vitreous La2Hf2O7, reaction La-O + NH3 → La-NH2 + H-O of one molecule with one La-O bond, for one 2.43 Å bond chosen for a low-energy transition state, attacked La bonded to 5 O, leaving O bonded to 1 Hf and 2 La at 118° and 129° to that bond / PBE0-D3(BJ) on r2SCAN+rVV10 geometries (remark: a learned potential made the glass) / calculated electronic gap of the cell at k = 0 before the gas molecule enters: 6.05 eV / calculated reactant-state energy gap of the cell at the Gamma point (molecule alongside): 6.04 eV
amorphous SiOCN with 11 at.% H (Si40O40N18C10H14 model), reaction Si-O + CH3OH → Si-OCH3 + H-O of one molecule with one Si-O bond, attack at the Si of one SiO2C2 unit, 1.64 Å bond taken as typical, leaving O shared by 2 Si with a bridging angle of 120° / PBE0-D3(BJ) on r2SCAN+rVV10 geometries (remark: the glass is a bond-switching model; the attacked bond doesn't fully break) / calculated zone-center band gap of the transition-state supercell: 5.46 eV / calculated Eg (supercell, Γ, product state): 5.74 eV
vitreous Al3O3N, reaction Al-O + H2 → Al-H + H-O of one molecule with one Al-O bond, single site selected for low ETS, d(Al–O) = 1.74 Å, attacked Al bonded to 3 O + 1 N, leaving O to 3 Al, ∠Al–O–Al = 117° and 126° from this bond / PBE0-D3(BJ) on r2SCAN+rVV10 geometries (remark: a learned potential made the glass; the attacked bond doesn't fully break) / calculated zone-center band gap of the transition-state supercell: 5.66 eV / calculated Eg (supercell, Γ, product state): 5.44 eV
SiO2 (amorphous, Si:OH = 6:1, model formula Si36O75H6), reaction Si-OH + HBr → Si-Br + H2O of one molecule with one Si-OH bond, single site chosen for low TS energy, bond length: 1.61 Å, attacked Si coordination: 4 O, leaving O coordination: 1 H + 1 Si, bond angle at that O: 125° / PBE0-D3(BJ) on r2SCAN+rVV10 geometries (remark: the glass is a bond-switching model) / calculated electronic gap of the cell at k = 0 before the gas molecule enters: 8.26 eV / calculated reactant-state energy gap of the cell at the Gamma point (molecule alongside): 6.77 eV / calculated Eg (supercell, Γ, product state): 7.40 eV
vitreous Si2N2O, reaction Si-N + H2S → Si-SH + H-N of one molecule with one Si-N bond, for one 1.72 Å bond between the attacked Si (bound to 1 O, 3 N) and the leaving N (bound to 3 Si, at 87° and 122° to the bond), selected for a low-energy transition state / r2SCAN+rVV10 (remark: a learned potential made the glass) / calculated electronic gap of the cell at k = 0 before the gas molecule enters: 3.21 eV / calculated reactant-state energy gap of the cell at the Gamma point (molecule alongside): 3.20 eV
vitreous MgSiO3, reaction Mg-O + H2 → Mg-H + H-O of one molecule with one Mg-O bond, for one 1.91 Å bond chosen for a low-energy transition state, attacked Mg bonded to 5 O, leaving O bonded to 1 Si and 2 Mg at 88° and 170° to that bond / PBE0-D3(BJ) on r2SCAN+rVV10 geometries (remark: a learned potential made the glass) / calculated electronic gap of the cell at k = 0 before the gas molecule enters: 6.18 eV / calculated reactant-state energy gap of the cell at the Gamma point (molecule alongside): 6.17 eV
vitreous AlN, reaction Al-N + CH3OH → Al-OCH3 + H-N of one molecule with one Al-N bond, for one representative 1.87 Å Al–N bond, attacked Al coordinated by 4 N, leaving N by 3 Al, at 110° and 114° to the breaking bond / PBE0-D3(BJ) on r2SCAN+rVV10 geometries (remark: a learned potential made the glass) / calculated electronic gap of the cell at k = 0 before the gas molecule enters: 4.45 eV
vitreous Zr2Al2O7, reaction Zr-O + HBr → Zr-Br + H-O of one molecule with one Zr-O bond, at a representative 2.19 Å Zr–O bond, with the attacked Zr coordinated by 7 O, and the leaving O by 1 Al and 3 Zr at 101°, 105° and 114° to that bond / PBE0-D3(BJ) on r2SCAN+rVV10 geometries (remark: a learned potential made the glass) / calculated electronic gap of the cell at k = 0 before the gas molecule enters: 6.10 eV / calculated reactant-state energy gap of the cell at the Gamma point (molecule alongside): 5.62 eV
a-C:H (36 at.% H, C96H54), reaction C=C + HCl → C(Cl)-CH of one molecule with one C=C bond, at one 1.32 Å bond picked as typical, with the attacked C bonded to 3 C, and the double bond's other C to 1 H and 2 C at angles of 117° and 122° to the bond / PBE0-D3(BJ) on r2SCAN+rVV10 geometries (remark: the glass is a bond-switching model) / calculated electronic gap of the cell at k = 0 before the gas molecule enters: 3.67 eV / calculated reactant-state energy gap of the cell at the Gamma point (molecule alongside): 3.87 eV / calculated zone-center band gap of the transition-state supercell: 3.63 eV / calculated Eg (supercell, Γ, product state): 3.74 eV
Si52N56H16 model of Si-rich a-SiN:H with 13% hydrogen content, reaction Si-H + HCl → Si-Cl + H2 of one molecule with one Si-H bond, for one reaction site picked to give a low-energy transition state, where H bonded to 1 Si is displaced from Si bonded to 1 H and 3 N, breaking a 1.48 Å bond / r2SCAN+rVV10 (remark: the glass is a bond-switching model) / calculated electronic gap of the cell at k = 0 before the gas molecule enters: 2.65 eV / calculated reactant-state energy gap of the cell at the Gamma point (molecule alongside): 2.66 eV / calculated zone-center band gap of the transition-state supercell: 2.60 eV / calculated Eg (supercell, Γ, product state): 2.63 eV
vitreous Hf2Si2O5N2, reaction Hf-O + HBr → Hf-Br + H-O of one molecule with one Hf-O bond, one Hf–O bond (2.01 Å) selected for a low-lying TS, with 5 O and 1 N on the attacked Hf, and 1 Si and 2 Hf on the leaving O, whose other bonds make angles of 94° and 162° with it / PBE0-D3(BJ) on r2SCAN+rVV10 geometries (remark: a learned potential made the glass) / calculated electronic gap of the cell at k = 0 before the gas molecule enters: 5.32 eV
vitreous MgAl2O4, reaction Mg-O + HF → Mg-F + H-O of one molecule with one Mg-O bond, low-product bond of 2.12 Å, the attacked Mg in 5-fold O coordination, the leaving O linked to 1 Al and 3 Mg at 83°, 88° and 128° to the bond / r2SCAN+rVV10 (remark: a learned potential made the glass; the molecule falls apart with no barrier; the attacked bond doesn't fully break) / calculated Eg (supercell, Γ, product state): 4.33 eV
vitreous TeO2, reaction Te-O + NH3 → Te-NH2 + H-O of one molecule with one Te-O bond, single typical site: bond length 2.03 Å, Te under attack with 4 O neighbors, departing O with 2 Te neighbors and a bond angle of 123° / PBE0-D3(BJ) on r2SCAN+rVV10 geometries (remark: a learned potential made the glass; the attacked bond doesn't fully break) / calculated zone-center band gap of the transition-state supercell: 4.41 eV
vitreous LaAlO3, reaction Al-O + HCl → Al-Cl + H-O of one molecule with one Al-O bond, one representative site: d(Al–O) = 1.79 Å, attacked Al neighbors 4 O, leaving O neighbors 2 Al + 1 La, ∠Al–O–X = 93°, 126° from this bond / PBE0-D3(BJ) on r2SCAN+rVV10 geometries (remark: a learned potential made the glass; the molecule falls apart with no barrier; the attacked bond doesn't fully break) / calculated Eg (supercell, Γ, product state): 5.65 eV
amorphous Al2SiO5, reaction Al-O + H2 → Al-H + H-O of one molecule with one Al-O bond, at one 1.7 Å bond picked for a low transition state and for a low product, with the attacked Al bonded to 4 O, and the leaving O to 2 Al at an angle of 126° to the bond / r2SCAN+rVV10 (remark: a learned potential made the glass; the attacked bond doesn't fully break) / calculated zone-center band gap of the transition-state supercell: 4.36 eV / calculated Eg (supercell, Γ, product state): 4.75 eV
amorphous ZrO2, reaction Zr-O + HBr → Zr-Br + H-O of one molecule with one Zr-O bond, at one 2.05 Å bond picked as typical, with the attacked Zr bonded to 7 O, and the leaving O to 3 Zr at angles of 98° and 140° to the bond / PBE0-D3(BJ) on r2SCAN+rVV10 geometries (remark: a learned potential made the glass; the molecule falls apart with no barrier; the attacked bond doesn't fully break) / calculated Eg (supercell, Γ, product state): 5.44 eV
B- and P-doped silica glass with B:P:Si = 3:2:14 (simulated as Si28B6P4O75), reaction Si-O + H2S → Si-SH + H-O of one molecule with one Si-O bond, single typical site: bond length 1.61 Å, Si under attack with 4 O neighbors, departing O with 2 Si neighbors and a bond angle of 150° / PBE0-D3(BJ) on r2SCAN+rVV10 geometries (remark: the glass is a bond-switching model) / calculated electronic gap of the cell at k = 0 before the gas molecule enters: 7.63 eV / calculated reactant-state energy gap of the cell at the Gamma point (molecule alongside): 6.43 eV / calculated zone-center band gap of the transition-state supercell: 6.67 eV / calculated Eg (supercell, Γ, product state): 7.12 eV
vitreous Na2Si2O5, reaction Na-O + HF → Na-F + H-O of one molecule with one Na-O bond, for one 2.55 Å bond chosen for a low-energy transition state, attacked Na bonded to 5 O, leaving O bonded to 1 Si and 3 Na at 84°, 89° and 161° to that bond / PBE0-D3(BJ) on r2SCAN+rVV10 geometries (remark: a learned potential made the glass; the molecule falls apart with no barrier; the attacked bond doesn't fully break) / calculated Eg (supercell, Γ, product state): 6.18 eV
vitreous ZnSnO3, reaction Sn-O + H2 → Sn-H + H-O of one molecule with one Sn-O bond, for one 2.18 Å Sn–O linkage taken as typical, its attacked Sn having 6 bonds to O and its outgoing O having 1 to Zn and 2 to Sn, at 96° and 118° to the linkage / PBE0-D3(BJ) on r2SCAN+rVV10 geometries (remark: a learned potential made the glass) / calculated electronic gap of the cell at k = 0 before the gas molecule enters: 3.16 eV
vitreous InGaZnO4, reaction In-O + HBr → In-Br + H-O of one molecule with one In-O bond, at a representative 2.08 Å In–O bond, with the attacked In coordinated by 6 O, and the leaving O by 2 Ga and 2 In at 104°, 122° and 131° to that bond / PBE0-D3(BJ) on r2SCAN+rVV10 geometries (remark: a learned potential made the glass) / calculated electronic gap of the cell at k = 0 before the gas molecule enters: 3.34 eV
vitreous HfSiO4, reaction Hf-O + HBr → Hf-Br + H-O of one molecule with one Hf-O bond, for one representative 2.02 Å Hf–O bond, attacked Hf coordinated by 6 O, leaving O by 3 Hf, at 113° and 147° to the breaking bond / PBE0-D3(BJ) on r2SCAN+rVV10 geometries (remark: a learned potential made the glass) / calculated electronic gap of the cell at k = 0 before the gas molecule enters: 6.71 eV
hydrogenated amorphous silicon carbon nitride (SiCN:H) with 21 at.% H (model composition Si46N32C26H28), reaction Si-C + HCl → Si-Cl + H-C of one molecule with one Si-C bond, representative Si–C bond (1.92 Å) at an Si with 1 H, 1 N and 2 C neighbours, the leaving C having 4 Si neighbours at 97°, 111° and 119° to it / PBE0-D3(BJ) on r2SCAN+rVV10 geometries (remark: the glass is a bond-switching model; this glass's gap and easiest reactions may be those of defects) / calculated electronic gap of the cell at k = 0 before the gas molecule enters: 4.64 eV
amorphous Ta3N5, reaction Ta-N + CH3OH → Ta-OCH3 + H-N of one molecule with one Ta-N bond, at one 1.91 Å bond picked for a low product, with the attacked Ta bonded to 6 N, and the leaving N to 3 Ta at angles of 95° and 112° to the bond / PBE0-D3(BJ) on r2SCAN+rVV10 geometries (remark: a learned potential made the glass; the molecule falls apart with no barrier; the attacked bond doesn't fully break) / calculated Eg (supercell, Γ, product state): 2.88 eV
vitreous La2Si2O7, reaction Si-O + HBr → Si-Br + H-O of one molecule with one Si-O bond, single typical site: bond length 1.66 Å, Si under attack with 4 O neighbors, departing O with 2 Si neighbors and a bond angle of 118° / PBE0-D3(BJ) on r2SCAN+rVV10 geometries (remark: a learned potential made the glass; the highest of 3 saddles; a higher saddle may lie on the way) / calculated zone-center band gap of the transition-state supercell: 6.72 eV